Computed values

Calculations on the reaction [C6H6N]* + Ru(tmm)(CO)3 → [C6H6N]Ru(tmm)(CO)2* + CO (Ru(tmm)(CO)3 = tricarbonyl(trimethylenemethane)ruthenium) at a full inhibitor layer of aniline (bound by aniline → C6H6N* + H*; 1.4 per nm²), less one molecule per cell, on SiO2 (amorphous, dried, strained exposed Si, 1.4 free OH/nm²) (supercell area 1.45 nm², p_gas = 10 Pa) with transition-state theory on ωB97M-V//r2SCAN+rVV10 (remark: not checked against measurements; an unconfirmed saddle; one patch of a glass that a learned potential made; the separated products may be too high; the slab has a lower form; with estimated vibrations) yield a log₁₀ of the net reaction rate per surface site (s⁻¹) at 150 °C, side reactions ignored of -15.9, a log₁₀ of the net reaction rate per surface site (s⁻¹) at 250 °C, side reactions ignored of -13.1 and a log₁₀ of the net reaction rate per surface site (s⁻¹) at 350 °C, side reactions ignored of -11.1.